Simulation summary

## In$_{2}$GaAlP$_{3}$Bi in Cm, no. 8
DFT-PBEsol results
formation enthalpy: -0.15 eV atom⁻¹

## TlLi$_{2}$AsI$_{6}$ in R$\bar{3}$, no. 148
WC results
hole eff. mass (directional harmonic avg.): 0.408 m_e

## rhombohedral potassium niobate, uniaxial strain ∥ [1$\bar{1}$00]: +1.5%, transverse dimensions constant
DFT-r2SCAN results
theoretical E$_{g}$: 2.77 eV

## VCuPd2 in I-4m2
DFT-HSE06 results
atomic volume: 14.2 Å3/atom

## AlSr$_{2}$AsO$_{6}$ in Fm$\bar{3}$m, no. 225, uniaxially strained by +1% along [111]
r2SCAN+D3(BJ)-ATM results
theoretical smallest direct gap: 2.201 eV

## AgBSnO$_{4}$ in I$\bar{4}$, no. 82
DSH results
theoretical smallest direct gap: 4.450 eV

## As$_{4}$S$_{5}$ (tetraarsenic pentasulfide) in P2$_{1}$, no. 4
r2SCAN+D3(BJ) results
formation enthalpy: -0.18 eV atom⁻¹

## InScN$_{2}$ in C2/m, no. 12
EV93 results
one-third of the trace of the high-frequency dielectric tensor: 9.083
n$_{avg}$ (long-wavelength limit, mean over directions): 3.014

## InAuTe$_{2}$ in P1, no. 1, biaxial ε$_{∥}$ = -0.8%, (001) plane
DFT-r2SCAN results
remark: without LO-TO splitting
highest optical phonon frequency at Γ: 192 1/cm

## Cd$_{2}$PbS$_{3}$ in Imm2, no. 44, uniaxially strained by +3% along [001]
DFT-r2SCAN results
lowest q = 0 optical phonon frequency ν$_{opt}$ (minus sign if imaginary): 24.78 1/cm
one-third of the trace of the high-frequency dielectric tensor: 5.829
n$_{avg}$ (long-wavelength limit, mean over directions): 2.414

## ZrCaP in P4/nmm, no. 129
r2SCAN+rVV10 results
atomic volume: 21.9 Å3/atom

## AgAlSnS4 in I-4, +1.6% biaxial strain in the (001) plane
DFT-PBEsol results
remark: without LO-TO splitting
highest optical phonon frequency at Γ: 442 1/cm

## ZrW$_{2}$O$_{8}$ (zirconium tungstate) in C2/m, no. 12
rVV10 results
remark: doubtful
a: 10.38 Å
length of lattice vector c: 5.691 Å

## GaY2Ag in Fm-3m, on the lattice of MgY2Ag
N12 results
electronic DOS in a window of about ±0.2 eV centered on the Fermi energy: 0.711 states/eV per atom
Fermi velocity averaged over the Fermi surface: 2.788 10⁵ m/s

## L12 Ir$_{3}$Ta in Pm$\bar{3}$m, no. 221, at 8 gigapascals
PET-MAD-S 1.6 (machine-learned potential) results
lowest q = 0 optical phonon frequency ν$_{opt}$ (minus sign if imaginary): 145.3 1/cm

## rock-salt scandium monosulfide, uniaxial strain ∥ [001]: -2.25%, transverse dimensions constant
optB86b-vdW results
lowest q = 0 optical phonon frequency ν$_{opt}$ (minus sign if imaginary): 316.5 1/cm

## PtNa$_{2}$Se$_{2}$ in Cmc2$_{1}$, no. 36, uniaxially strained by +2.4% along [010]
evGW@r2SCAN results
theoretical smallest direct gap: 2.911 eV

## RuHfSc$_{4}$ in P4/mmm, no. 123
optB88-vdW results
electronic DOS in a window of about ±0.2 eV centered on the Fermi energy: 1.105 states/eV per atom

## Ga$_{2}$Ag$_{2}$La in I4/mmm, no. 139
DFT-r2SCAN results
atomic volume: 21.1 Å3/atom

## Ni$_{3}$CoLu$_{2}$ in R$\bar{3}$m, no. 166
DFT-r2SCAN results
net magnetic moment μ: 0.32 μB per atom

## AlNi$_{2}$Zr in P6$_{3}$/mmc, no. 194
WC results
formation enthalpy: -0.64 eV atom⁻¹

## Fe$_{2}$Si (diiron silicide) in P$\bar{3}$m1, no. 164
DFT-PBEsol results
remark: without LO-TO splitting
highest optical phonon frequency at Γ: 373 1/cm

## PtHf$_{3}$Se$_{8}$ in P$\bar{3}$m1, no. 164
BEEF-vdW results
atomic volume: 26.9 Å3/atom

## AlIn$_{7}$P$_{8}$ in R3m, no. 160
DFT-PBEsol results
remark: doubtful
static ε$_{r}$: 13.7

## VSeCl in P2$_{1}$/m, no. 11
rVV10 results
remark: doubtful: the run may have ended in a false, metastable or unconverged electronic or spin state
atomic volume: 20.5 Å3/atom

## Ru$_{3}$As$_{7}$P$_{5}$ in P1, no. 1, uniaxially strained by +2% along [010]
DFT-r2SCAN results
lowest q = 0 optical phonon frequency ν$_{opt}$ (minus sign if imaginary): 124.5 1/cm

## SnSi$_{4}$Ge$_{2}$C in Pm, no. 6, under biaxial strain of +2% in the (001) plane, other dimensions fixed
DFT-HSE06 results
electronic DOS in a window of about ±0.2 eV centered on the Fermi energy: 0.065 states/eV per atom
ΔE vs. the undeformed cell: 10.22 meV atom⁻¹
⟨σ$_{∥}$⟩ (tension positive): 4.046 GPa

## ZnAg$_{2}$Pd$_{2}$ in I4/mmm, no. 139
DFT-PBEsol results
theoretical E$_{g}$: 0.00 eV

## PdOsP in F$\bar{4}$3m, no. 216
PET-OMat-S (machine-learned potential) results
polycrystalline P-wave velocity: 5.232 km/s
S-wave velocity of the polycrystalline material: 2.633 km/s
Debye temperature derived from elastic moduli: 358.4 K

## CoFe$_{2}$Au$_{6}$Zr$_{3}$ in C2/m, no. 12, fixed Zr$_{3}$Ir$_{6}$Fe$_{2}$Co cell
BEEF-vdW results
theoretical E$_{g}$: 0.00 eV

## Ag$_{4}$Rb$_{2}$KCsTe$_{4}$ in I4mm, no. 107
MACE-MPA-0 (machine-learned potential) results
c$_{44}$: 7.70 GPa
Voigt-Reuss-Hill Poisson ratio ν$_{VRH}$: 0.285
polycrystalline P-wave velocity: 2.404 km/s
S-wave velocity of the polycrystalline material: 1.319 km/s
Debye temperature derived from elastic moduli: 134.5 K

## NbOsP in F-43m
PET-OMat-S (machine-learned potential) results
atomic volume: 17.3 Å3/atom